Simulation summary

Al at the coincidence interface of Ru(0001) with N-terminated TiN(111), most stable site, one solute atom per 1.01 nm², matched at 16:13 surface cells, rotated by 13.9°, TiN strained by 0.3% and 0.3%; r2SCAN (remark: an idealized interface, with no sites tried inside the TiN); distance between the aluminum solute and its closest nitrogen neighbor: 2.06 Å; distance between the aluminum solute and its closest ruthenium neighbor: 2.71 Å; Bader charge of the aluminum solute: 2.15 e; Voronoi volume of the Al solute: 12.5 Å^3